Within DFT-HSE06, GdTb(PO4)2 (I-4m2, No. 119) (remark: 4f levels left out) is found to have a computed band-gap energy of 7.7 eV.